Compound	System	Theory	Remark	²H QCC (C_Q) [MHz]	Quadrupolar asymmetry parameter ηQ
InGaZnO4 (amorphous, low density, 5.24 g/cm³)	H atom (neighbours Zn at 1.63 Å (which has 3 O), Zn at 2.13 Å (4 O), In at 2.21 Å (4 O); nearest O at 2.75 and 3.02 Å) at an O vacancy holding two H (charge +2; as one H on metal and a hydroxyl; the missing O was bonded to 2 In and 2 Zn; nearest metals Zn at 1.9 Å, Zn at 2.0 Å, In at 2.3 Å, In at 2.7 Å and Ga at 3.5 Å)	HSE06 on r²SCAN geometries	such values missed their lab check, which had only other elements; a learned potential made the glass	0.057	0.35